Calculated properties

r2SCAN predicts that LuZrO$_{3}$F (P2$_{1}$) has a formation energy of -3.91 eV/atom.
r2SCAN+rVV10 gives YBiO (P4/nmm) a volume of 22.3 Å³/atom.
r2SCAN predicts that Sr$_{2}$TaP$_{2}$ (Pmc2$_{1}$) has a density of 5.49 g/cm³, an energy above competing phases of 113 meV/atom, a cohesive energy of 4.69 eV/atom and a states at Fermi level of 0.24 per eV per atom.
r2SCAN gives Ti$_{2}$WB$_{2}$C$_{2}$ (P$\bar{6}$m2) a formation energy of -0.71 eV/atom.